* the reaction RuH(PF2)2(PF3)2* → RuH(PF2)2(PF3)* + PF3* on Ru(0001): r2SCAN+rVV10//rev-vdW-DF2 (remark: the same calculation in rev-vdW-DF2 missed its lab check; a bond is so stretched that an adsorbate may be little more than its pieces; the barrier may be far too high, as the path may not begin at the reactant's lowest pose; the path may not begin at the reactant's pose) forward barrier E$_{a}$,fwd, referenced to the adsorbed reactant 0.51 eV
* CH$_{3}$CH$_{2}$CH$_{2}$CH$_{2}$(a) → CH$_{3}$CH$_{2}$CHCH$_{2}$(a) + H(a) on the Mo(110) facet: RPBE//rev-vdW-DF2 forward barrier E$_{a}$,fwd, referenced to the adsorbed reactant 0.36 eV
* CCHCHO(a) → CHCHC(a) + O(a) on the Ir(111) facet: RPBE//rev-vdW-DF2 forward barrier E$_{a}$,fwd, referenced to the adsorbed reactant 1.68 eV